Computed values

When Sn₅CaTe₆ (No. 12) is calculated with HSE06 hybrid DFT (remark: doubtful: it includes the strain energy of another functional's geometry), the formation energy from the elements is -0.51 eV/atom.
We ran r2SCAN meta-GGA on Mg₃HgSe₃Te (No. 156) (under biaxial strain of +1.2% in the (112̄0) plane) and found that its V/N is 29.0 Å^3/atom.
When AlIn₄P₃As₂ (No. 160) is calculated with SCAN+rVV10 (remark: doubtful: it includes the strain energy of another functional's geometry), the formation energy from the elements is -0.36 eV/atom.
We ran r2SCAN+rVV10 on Sn₃S₂Se₂Te₂ (No. 156) and found that its density of states within about 0.2 eV of the Fermi energy is 0.217 states/eV per atom.